Calculated properties

When Ag2PbBr4 (silver lead bromide) (space group I4/mmm) (compare: mixture) is calculated with RPBE against the same mixture, the energy in RPBE above the mixture of its competing phases is 34 meV per atom.
When intermetallic Fe2RuAl (space group F-43m) (compare: mixture) is calculated with RPBE against the same mixture, the energy in RPBE above the mixture of its competing phases is 98 meV per atom.